First-principles data

Within HISS, the (11-20) facet of PdBaAs [P-6m2] (10.8 Å thin film) is found to have a density of electronic states g(E) within roughly 0.2 eV on either side of the Fermi level of 0.516 states/eV per atom.

The (100) surface of YTaO4 [Pmn21] (3.5 Å film) was studied in PBEsol, where its γ_surf equals 0.74 J m⁻².

The (010) surface of Ta3W2C5 [Immm] (8.8 Å film) was studied in PBEsol, where its theoretical electronic band gap equals 0.00 eV.

Within rVV10, a sheet of O3-cobalt dioxide (1-layer) is found to have a density of electronic states g(E) within roughly 0.2 eV on either side of the Fermi level of 0.739 states/eV per atom, a spin polarization near the Fermi level of -86.38 % and a largest on-site spin moment of 0.730 μ_B.

AuCuPd7 [Cm] was studied in PBEsol, where its mean atomic volume equals 14.5 Å3/atom.

Within rev-vdW-DF2, the B_{Ga}^0 defect (3-fold site) in GaB3N2P2 [Cm] (supercell size: 32 atoms) is found to have a density of electronic states g(E) within roughly 0.4 eV on either side of the Fermi level of 0.115 states/eV per atom.

The W_{Ru} defect in RuLaBa2O6 [R-3] (on 1 of 4 sublattice sites) was studied in r2SCAN+rVV10 (remark: not the ground state), where its cell spin magnetic moment equals 8 μ_B and its largest on-site spin moment equals 1.644 μ_B.

Within optB86b-vdW, the (010) facet of PtSn4-type Sn4Ir (23.0 Å thin film) is found to have a workfunction of 4.49 eV.

AlSc6Mg5 [Cmmm] was studied in r2SCAN+D3(BJ), where its density of electronic states g(E) within roughly 0.4 eV on either side of the Fermi level equals 0.876 states/eV per atom.

The (100) facet of CdSrBaAs2 [Cmc21] (9.0 Å thin film) was studied in HSE06, where its theoretical Eg (direct) equals 1.091 eV.

The I_{Te} defect (next to 3 Mo) in MoTiSe2Te2 [P3m1] (x_I = 25%) was studied in r2SCAN+rVV10, where its density of electronic states g(E) within roughly 0.4 eV on either side of the Fermi level equals 0.594 states/eV per atom.

Sb substituting for Ge (site 5 of 5) in Sn5Ge5Si6 [P3m1] (1 in 15) was studied in HSE06 (remark: doubtful), where its cell spin magnetic moment equals 1 μ_B.

The (110) facet of CoLiNa2H6 [Fm-3m] (9.9 Å thin film) was studied in SOGGA, where its valence band maximum below the vacuum level equals 4.26 eV.

Within HSE06, the (100) facet of Al4Ag5 [I4/mmm] (8.7 Å thin film) is found to have a density of electronic states g(E) within roughly 0.2 eV on either side of the Fermi level of 0.258 states/eV per atom.

Within PBEsol, the Si_{Se} defect in stannite CZTSe (on 1 of 16 sublattice sites) is found to have a theoretical ε(lowest unoccupied) − ε(highest occupied) of 0.000 eV.

The (110) facet of lithium aluminum selenide (LiAlSe2) [I-42d] (6.2 Å thin film) was studied in LDA, where its valence band maximum below the vacuum level equals 6.10 eV.

Within PBEsol, GaZnAg3Mg [P21/m] is found to have a mean atomic volume of 16.6 Å3/atom.

Mn2LiNaCl6 [R3] was studied in LDA, where its bulk modulus equals 39 GPa.

The (110) facet of Ga4InIr5 [P4/mmm] (8.5 Å thin film) was studied in LDA (remark: doubtful: it includes the strain energy of another functional's geometry), where its γ_surf equals 1.96 J m⁻².

Within r²SCAN, the N_{C} defect in PtMo2C [P-3m1] (on 1 of 9 sublattice sites) is found to have an a of 2.902 Å, a lattice parameter c of 7.080 Å, a mean distance between the dopant and its 6 nearest neighbours of 2.124 Å and a lattice volume change on a per-atom basis of -0.281 %.

Within WC, the (010) facet of CdMg5S6 [C2/m] (16.6 Å thin film) (remark: doubtful: it includes the strain energy of another functional's geometry) is found to have a γ_surf of 1.07 J m⁻².

Within SCAN+rVV10, InPdTi2 [P4/mmm] is found to have a density of electronic states g(E) within roughly 0.4 eV on either side of the Fermi level of 1.098 states/eV per atom.

La4BiAsSe2 [P2/m] was studied in r²SCAN, where its density of electronic states g(E) within roughly 0.4 eV on either side of the Fermi level equals 0.442 states/eV per atom.

Within PBEsol, Sr4PSbICl [P2/m] is found to have a mean atomic volume of 34.3 Å3/atom.